rev-vdW-DF2//r2SCAN+rVV10 predicts that tricarbonyl(cycloheptatriene)molybdenum adsorbed on a full inhibitor layer of trimethoxy(propyl)silane (bound by Si(nPr)(OMe)3 → SiC5H13O2* + CH3O*; 1.7 per nm²) on clean TiN(100) (surface cell area 1.78 nm²) (remark: not checked against measurements) has an adsorption energy for molecular (undissociated) adsorption, negative if favorable of -0.61 eV. r2SCAN+rVV10 gives tetrakis(dimethylamido)hafnium adsorbed on a full inhibitor layer of (dimethylamino)trimethylsilane (bound by SiMe3(NMe2) → SiC3H9* + C2H6N*; 1.2 per nm²) on W(110)-(2×1)-O (0.5 ML, threefold hollow sites) (surface cell area 1.70 nm²) (remark: not checked against measurements) an adsorption energy for molecular (undissociated) adsorption, negative if favorable of -0.91 eV. r2SCAN+rVV10 gives HfCl4 adsorbed on a full inhibitor layer of HCOOH (bound by HCOOH + OH* → CHO2* + H2O; 6.7 per nm²) on non-crystalline HfO2 with 6.7 surface OH groups per square nanometer (surface cell area 1.19 nm²) (remark: not checked against measurements; one patch of a glass that a learned potential made) an adsorption energy for molecular (undissociated) adsorption, negative if favorable of -1.28 eV. rev-vdW-DF2//r2SCAN+rVV10 predicts that (cyclopentadienyl)tris(dimethylamido)hafnium adsorbed on a full inhibitor layer of (dimethylamino)dimethyl(octyl)silane (bound by SiMe2(nOct)(NMe2) + H* → SiC10H23* + C2H7N; 2.8 per nm²) on amorphous SiO2 with 4.1 OH per nm² (1.45 nm² cell) (remark: not checked against measurements; one patch of a glass that a learned potential made; the slab has a lower form) has an adsorption energy for molecular (undissociated) adsorption, negative if favorable of -0.99 eV. r2SCAN+rVV10 predicts that tris(acetylacetonato)iridium adsorbed on a full inhibitor layer of (dimethylamino)trimethylsilane (bound by SiMe3(NMe2) → SiC5H14N* + ½ H2; 1.9 per nm²), less one molecule per cell, on clean Ru(0001) surface (surface cell area 1.57 nm²) (remark: not checked against measurements) has an adsorption energy for molecular (undissociated) adsorption, negative if favorable of -1.45 eV. r2SCAN+rVV10 gives HfCl4 adsorbed on a full inhibitor layer of 1-hexene (bound by BuCHCH2 → C6H11* + ½ H2; 2.7 per nm²) on clean Cu(111) surface (surface cell area 1.48 nm²) (remark: not checked against measurements) an adsorption energy for molecular (undissociated) adsorption, negative if favorable of -0.63 eV.